[HSE06] monoclinic CdZrSn5O13 (No. 12): heat of formation = -1.89 eV per atom
[HSE06] orthorhombic ordered GeTe0.25Se0.75 (No. 31): calculated minimum direct energy gap = 0.94 eV
[HSE06] rhombohedral ordered In0.2Al0.8Sb0.8As0.2 (No. 160): calculated minimum direct energy gap = 1.14 eV
[r²SCAN, against HSE06's band edges] InGaAl2Sb4 (I-42m), interstitial H: donor CTL below the CB minimum = 0.67 eV, acceptor charge transition level referenced to the VBM = 0.53 eV, depth of the deepest CTL from the closest band edge = 0.53 eV, E_f(H_i⁺, EF = E_VBM) = 1.38 eV